Relaxed structures from a DFT study of the aqueous cleavage of the Si-O bond of Si(OH)F2-OSiH3 (a cluster model of SiO2) by HF with acetic acid; 3 further explicit waters, its parts already together

They can include metastable forms and fragments. Learned potentials proposed many of the starting structures.

The products' complex (2 C, 3 F, 15 H, 7 O and 2 Si atoms, singlet), relaxed in B3LYP-D4 in a continuum of water:
29
pbc="F F F"
O -2.153 -1.038 -0.12
Si -1.17 -2.265 0.089
F -1.335 -2.868 1.546
F -1.489 -3.475 -0.899
O -0.077 -0.182 2.257
Si -0.603 -0.587 3.773
F 0.364 -1.946 -0.166
C -0.015 0.929 -3.922
C -0.631 0.881 -2.558
O -1.696 0.306 -2.316
O 0.061 1.509 -1.63
O -1.003 1.798 0.679
O 2.488 -0.245 1.648
O 2.638 0.402 -1
H 3.34 1.03 -1.226
H -2.081 -0.634 3.71
H -0.188 0.432 4.772
H -0.063 -1.903 4.193
H -1.969 1.724 0.637
H 0.013 1.974 -4.266
H -0.587 0.316 -4.628
H 1.026 0.575 -3.864
H -0.416 1.555 -0.716
H -2.027 -0.425 -0.904
H -0.713 1.062 1.279
H 2.993 0.411 2.152
H 2.582 0.024 0.699
H 1.808 0.846 -1.266
H 0.905 -0.207 2.047
